PET-OMat-S (machine-learned potential) predicts that a neutral Hf vacancy in HfZr (space group P-6m2) (36-atom cell, Zr-rich) has a formation energy E_f of 2.31 eV.